transition-state theory on PBEsol with r2SCAN+rVV10's prefactor gives a single Pd adatom at a close-packed step of Cu(100) (remark: the same calculation in r2SCAN+rVV10 missed its lab check on barriers) a per-path rate constant for hopping along the foot of the step at 25 °C of 620000 s⁻¹, a per-path rate constant for hopping along the foot of the step at 100 °C of 1.4e+07 s⁻¹, a per-path rate constant for hopping along the foot of the step at 250 °C of 4.6e+08 s⁻¹ and a per-path rate constant for hopping along the foot of the step at 400 °C of 3.3e+09 s⁻¹.

transition-state theory on r2SCAN+rVV10 predicts that a single Rh adatom at an A step (with a square microfacet) of Re(0001) (remark: this method missed its lab check on barriers) has a per-path rate constant for hopping along the foot of the step at 25 °C of 1.8e-07 s⁻¹, a per-path rate constant for hopping along the foot of the step at 100 °C of 0.0014 s⁻¹, a per-path rate constant for hopping along the foot of the step at 250 °C of 40 s⁻¹ and a per-path rate constant for hopping along the foot of the step at 400 °C of 12000 s⁻¹.

transition-state theory on r2SCAN+rVV10 gives an adsorbed Mg monomer at a type-B step (triangular microfacet) on Ir(111) (remark: this method missed its lab check on barriers; the program warned about an electronic state) a per-path rate constant for hopping along the foot of the step at 25 °C of 5.9e+07 s⁻¹, a per-path rate constant for hopping along the foot of the step at 100 °C of 5e+08 s⁻¹, a per-path rate constant for hopping along the foot of the step at 250 °C of 5.8e+09 s⁻¹ and a per-path rate constant for hopping along the foot of the step at 400 °C of 2.2e+10 s⁻¹.

transition-state theory on PBEsol predicts that a single Au adatom at an A step (with a square microfacet) of Zr(0001) (remark: the same calculation in r2SCAN+rVV10 missed its lab check on barriers) has a per-path rate constant for hopping along the foot of the step at 25 °C of 290000 s⁻¹, a per-path rate constant for hopping along the foot of the step at 100 °C of 6.7e+06 s⁻¹, a per-path rate constant for hopping along the foot of the step at 250 °C of 2.4e+08 s⁻¹ and a per-path rate constant for hopping along the foot of the step at 400 °C of 1.7e+09 s⁻¹.